We ran PET-OMAD-S (machine-learned potential) on monoclinic Be2Cd3STe4 in Cm (shear strain of +1.5% between the [010] and [100] directions) and found that its strain-induced change in total energy is 0.299 meV per atom and its shear stress σs is 0.232 GPa.

When monoclinic ordered In0.6Ga0.4P in C2 is calculated with DFT (LDA) (remark: doubtful: it includes the strain energy of another functional's geometry), the ΔHf is -0.28 eV atom⁻¹.

When orthorhombic Y3Ba7S2 in Cmmm is calculated with DFT-r2SCAN (remark: doubtful: it includes the strain energy of another functional's geometry), the ΔHf is -0.48 eV atom⁻¹.

When cubic Rb2SeCl6 in Fm-3m is calculated with DFT-HSE06, the electron effective mass is 0.59 m_e.

We ran DFT-HSE06 on orthorhombic PdSi and found that its Debye temperature (elastic) is 383.3 K.

We ran DFT-r2SCAN on rhombohedral ZnCu2Pt2 in R-3m and found that its bulk modulus B0 is 191 GPa.

We ran Tersoff (force field) on B4 ZnO (shear strain of +0.75% between the [11-20] and [1-100] directions) and found that its strain-induced change in total energy is 0.101 meV per atom and its shear stress σs is 0.412 GPa.

When Ag2Sb2MnSe6 in C2/m (on the lattice of Ag2Sb2MnS6) is calculated with DFT (LDA), the magnetic moment per atom is 0.33 Bohr magnetons per atom.

We ran TM on tetragonal Al3Mo2 in I4/mmm (P = 6 GPa) and found that its near-Fermi-level density of states (DOS, window half-width ≈ 0.2 eV) is 0.537 states/eV per atom.

When orthorhombic SnPbTe2 in Pmmm is calculated with MS2 (remark: doubtful: it includes the strain energy of another functional's geometry), the energy difference ΔE with respect to the Pmm2 ordered configuration is -0.793 meV per atom.

When cubic pyrochlore Sc2Ge2O7 is calculated with DFT-PBEsol, the ΔHf is -2.65 eV atom⁻¹.

When tetragonal Zn5RuSc in P4/mmm ((001) biaxial strain, ε = -2.4%) is calculated with DFT-PBEsol, the near-Fermi-level density of states (DOS, window half-width ≈ 0.2 eV) is 0.614 states/eV per atom, the strain-induced change in total energy is 4.374 meV per atom and the mean in-plane normal stress in the tension-positive convention is -1.652 GPa.

When orthorhombic ordered Ga0.5Al0.5P0.5As0.5 in Pmm2 is calculated with MS2, the calculated lowest direct band-gap energy E_dir is 1.781 eV.

We ran DFT-HSE06 on orthorhombic ordered LaCuAl0.5In0.5Ga2 in Pmm2 ((100) biaxial strain, ε = -0.75%) and found that its near-Fermi-level density of states (DOS, window half-width ≈ 0.2 eV) is 0.226 states/eV per atom, its strain-induced change in total energy is 1.331 meV per atom and its mean in-plane normal stress in the tension-positive convention is -1.312 GPa.

When tetragonal ZnPdSrAsSb in P4/nmm is calculated with DFT-PBEsol, the ΔHf is -0.63 eV atom⁻¹.

We ran DFT-r2SCAN on orthorhombic Al2CoSO8 in Cmmm and found that its atomic volume is 8.4 Å³ per atom.